Q: What does r2SCAN give for a free-standing 0.8 nm thick (100) film of CuAl2 [I4/mcm] (8 atomic layers, both faces Al-terminated and cut 1.09 Å above the next Al layer, with 3.5 Cl atoms/nm² adsorbed in an ordered layer on the top face, 300 K, current along [001], by projection on atomic spheres)?
A: The fraction of the ballistic conductance carried by the adsorbed Cl atoms is 2.0 %, the layer-resolved ballistic conductance fraction (layer 1 from the top, Al plane) is 9.5 %, the layer-resolved ballistic conductance fraction (layer 2 from the top, Al plane) is 9.2 %, the layer-resolved ballistic conductance fraction (layer 3 from the top, Cu plane) is 23.7 %, the layer-resolved ballistic conductance fraction (layer 4 from the top, Al plane) is 8.3 % and the layer-resolved ballistic conductance fraction (layer 5 from the top, Al plane) is 7.7 %.

Q: What does r2SCAN give for a free-standing [111] nanowire (d = 1.92 nm) of nickel monoaluminide [Pm3̄m] (122 atoms per repeat, as Al61Ni61, 300 K, current along the wire, by projection on atomic spheres)?
A: The G_undercoordinated/G_total (ballistic) is 43.0 %.

Q: What does r2SCAN give for a free-standing 1.28 nm thick (0001) film of WC [P-6m2] (9 atomic layers, both faces W-terminated, with 6.8 H atoms/nm² adsorbed in an ordered layer on the top face, 300 K, current along [11-20], by projection on atomic spheres)?
A: The layer-resolved ballistic conductance fraction (layer 6 from the top, C plane) is 0.4 %, the layer-resolved ballistic conductance fraction (layer 7 from the top, W plane) is 9.5 %, the layer-resolved ballistic conductance fraction (layer 8 from the top, C plane) is 2.9 % and the layer-resolved ballistic conductance fraction (layer 9 from the top, W plane) is 26.6 %.

Q: What does r2SCAN give for a free-standing 1.62 nm diameter [110] nanowire of TaAs [I41md] (58 atoms per repeat, as Ta29As29, 300 K, current along the wire, by projection on atomic spheres) (remark: partly reconstructed from the ideal cut; a lower structure may have been missed)?
A: The G_undercoordinated/G_total (ballistic) is 59.0 %.

Task: estimate the r2SCAN result for a freestanding (110) thin film (t = 0.65 nm) of Ru₂Al₃ [I4/mmm] (3 atomic layers, 300 K, current along [1-10], by projection on atomic spheres).
Answer: relative contribution of atomic layer 1 from the top (aluminum and ruthenium) to the ballistic conductance 38.8 % and relative contribution of atomic layer 2 from the top (aluminum and ruthenium) to the ballistic conductance 22.4 %

Task: estimate the r2SCAN result for a free-standing 1.2 nm thick (10-10) film of Al3Ir [P63/mmc] (10 atomic layers, both faces Al-terminated, 300 K, current along [1-210], by projection on atomic spheres) (remark: partly reconstructed from the ideal cut).
Answer: layer-resolved ballistic conductance fraction (layer 1 from the top, Al plane) 7.8 %, relative contribution of atomic layer 2 from the top (aluminum and iridium) to the ballistic conductance 15.7 %, relative contribution of atomic layer 3 from the top (aluminum and iridium) to the ballistic conductance 14.4 %, layer-resolved ballistic conductance fraction (layer 4 from the top, Al plane) 2.4 %, relative contribution of atomic layer 5 from the top (aluminum and iridium) to the ballistic conductance 9.7 % and relative contribution of atomic layer 6 from the top (aluminum and iridium) to the ballistic conductance 9.7 %

Q: What does r2SCAN give for a free-standing [001] nanowire (d = 0.85 nm) of ditantalum silicide [I4/mcm] (18 atoms per repeat, as Ta12Si6, 300 K, current along the wire, by projection on atomic spheres) (remark: magnetic here, unlike the bulk, perhaps spuriously; functionals differ widely on its moments)?
A: The G_undercoordinated/G_total (ballistic) is 86.0 %.

Task: estimate the r2SCAN result for a free-standing 1.75 nm thick (001) film of Ni2Si [Pnma] (30 atomic layers, both faces Ni-terminated and cut 0.64 Å above the next Si layer, 300 K, current along [010], by projection on atomic spheres).
Answer: layer-resolved ballistic conductance fraction (layer 13 from the top, Ni plane) 4.7 %, layer-resolved ballistic conductance fraction (layer 14 from the top, Si plane) 0.7 % and layer-resolved ballistic conductance fraction (layer 15 from the top, Ni plane) 4.5 %